When Ga3 N4 Sc1 (Cm) is calculated with DFT (PBEsol) (remark: doubtful: the cell and its end members may not have kept one structure), the energy of mixing from GaN and ScN in the P63mc structure is 106.5 meV/atom.